## ordered Sc$_{0.0625}$Ga$_{0.9375}$N [I$\bar{4}$3m]
HSE06 results
calculated E$_g$ (with SOC): 3.16 eV

## Nb$_8$InBa$_8$K$_7$S$_{32}$ [P1]
HSEsol results
calculated E$_g$ (with SOC): 2.93 eV
ρ: 3.39 g/cm³
energy relative to the most stable decomposition products: 31 meV per atom

## Ga$_6$CdMg$_{16}$PbAg$_8$S$_{32}$ [P$\bar{4}$2m]
HSE06 results
calculated E$_g$ (with SOC): 1.78 eV
ρ: 3.45 g/cm³
energy relative to the most stable decomposition products: 28 meV per atom

## Sn$_2$Ga$_{14}$Mg$_{12}$Se$_{21}$S$_{14}$ [P$\bar{3}$]
HSE06+D3 results
calculated E$_g$ (with SOC): 0.75 eV
ρ: 4.40 g/cm³
energy relative to the most stable decomposition products: 38 meV per atom

## Gd$_{16}$Si$_8$O$_{37}$ [P1]
HSE06 results
calculated E$_g$ (with SOC): 3.79 eV

## Be$_5$Cu$_9$AgSi$_5$Te$_{20}$ [I$\bar{4}$]
HSE06 results
calculated E$_g$ (with SOC): 1.22 eV

## Hf$_3$Lu$_8$Se$_{18}$ [C2]
HSE06 results
calculated E$_g$ (with SOC): 1.91 eV

## GaIn$_{16}$Ba$_{24}$P$_{31}$ [P1]
HSEsol results
calculated E$_g$ (with SOC): 0.53 eV
ρ: 4.83 g/cm³
energy relative to the most stable decomposition products: 30 meV per atom

## Sc$_4$Au$_3$AgO$_8$ [Pmma]
HSE06 results
calculated E$_g$ (with SOC): 2.91 eV
ρ: 7.55 g/cm³
energy relative to the most stable decomposition products: 4 meV per atom

## Hf31RuO64 [Cm]
HSE06 results
calculated E$_g$ (with SOC): 2.38 eV

## PbHf4Zr3O16 [P1]
HSE06 results
calculated E$_g$ (with SOC): 3.86 eV

## PdCd$_7$Ag$_{16}$Si$_8$Se$_{24}$S$_8$ [Cm]
HSEsol results
calculated E$_g$ (with SOC): 0.67 eV
ρ: 5.43 g/cm³
energy relative to the most stable decomposition products: 43 meV per atom